DFT (r2SCAN) gives EuAu2 (Imma, #74) a calculated E_gap of 0.00 eV.

hybrid DFT (HSE06) gives K2PaF6 (P-62m) a calculated E_gap of 3.14 eV.